Simulation summary

At the DFT-r2SCAN level, an O atom (bonded to 2 In and 2 Ga at 1.95 to 2.65 Å) in amorphous In-Ga oxide (In:Ga = 1:1) (defect-free, quenched sample 1) (remark: such values missed their lab check; a learned potential made the glass) shows a ¹⁷O quadrupole coupling C_Q (eQV_zz/h) of 3.36 MHz and an asymmetry parameter of the nuclear quadrupole interaction of 0.88.
At the LAK on r²SCAN geometries level, an O atom (bonded to 3 In and 1 Zn; 3.14 Å from the defect) at interstitial H (charge -1; as a hydroxyl; nearest metals Zn at 2.4 Å, Ga at 2.5 Å, In at 2.5 Å, In at 3.0 Å and Ga at 3.2 Å) in a-In–Ga–Zn–O with cation ratio In:Ga:Zn = 2:2:1 (remark: such values missed their lab check; a learned potential made the glass; it may ionize in a larger cell; metals trap two of the electrons, and in HSE06 such forms are almost never as stable as charge +1) shows a ¹⁷O quadrupole coupling C_Q (eQV_zz/h) of 1.10 MHz.
At the HSE06 on r²SCAN geometries level, an O atom (bonded to 4 In; 2.66 Å from the defect) at interstitial H (charge -1; as H on metal; nearest metals Zn at 1.6 Å, In at 1.9 Å, In at 2.4 Å, In at 3.1 Å and In at 3.2 Å) in a-In–Ga–Zn–O with cation ratio In:Ga:Zn = 4:2:3 (remark: such values missed their lab check; a learned potential made the glass; usually not the lowest form at this charge; includes a lasting rearrangement of the glass) shows a ¹⁷O quadrupole coupling C_Q (eQV_zz/h) of -3.87 MHz.
At the r²SCAN with semicore states level, an O atom (bonded to 2 In and 1 Ga at 1.86 to 2.11 Å) in a-In–Ga–Zn–O with cation ratio In:Ga:Zn = 3:1:2 (pristine structure from quench run 1) (remark: such values missed their lab check; a learned potential made the glass) shows a ¹⁷O quadrupole coupling C_Q (eQV_zz/h) of 5.39 MHz.